First-principles data

Q: What does rVV10 give for trigonal C1 Ge1 Si1 Sn1 in No. 156?
A: The density of states within about 0.4 eV of the Fermi level is 0.296 states/eV per atom.

Q: What does GGA-PBE give for trigonal Au1 Bi1 Cu1 Sn1 in No. 156?
A: The lattice constant a is 4.445 Å, the lattice constant c is 5.372 Å, the density is 10.63 g/cm³ and the mean distance to the nearest neighbour is 2.738 Å.